When wurtzite GaN with Ca on 4.17% of the cation sites and Ta on 2.08% of the cation sites (stress-free, one quasi-random Ga45Ca2TaN48 cell) is calculated with DFT (r2SCAN) (remark: not checked against measurements), the thickness-extensional coupling factor squared, k_t² is 1.8 %.
We ran DFT (r2SCAN) on wurtzite-type AlN with lithium substituted on 8.33% and hafnium on 16.7% of the cation sites (stress-free, Al<sub>36</sub>Hf<sub>8</sub>Li<sub>4</sub>N<sub>48</sub> SQS supercell, one configuration) (remark: the same calculation in r2SCAN+rVV10 missed its lab check) and found that its thickness-extensional coupling factor squared, k_t² is 17.6 %.
When wurtzite-type AlN with beryllium substituted on 16.7% and hafnium on 16.7% of the cation sites (stress-free, Al<sub>32</sub>Be<sub>8</sub>Hf<sub>8</sub>N<sub>48</sub> SQS supercell, one configuration) is calculated with DFT-PBEsol (remark: the same calculation in r2SCAN+rVV10 missed its lab check), the thickness-extensional coupling factor squared, k_t² is 15.9 %.
When wurtzite-type AlN with lithium substituted on 8.33% and silicon on 16.7% of the cation sites (stress-free, Al<sub>36</sub>Si<sub>8</sub>Li<sub>4</sub>N<sub>48</sub> SQS supercell, one configuration) is calculated with DFT (LDA) (remark: the same calculation in r2SCAN+rVV10 missed its lab check), the thickness-extensional coupling factor squared, k_t² is 7.2 %.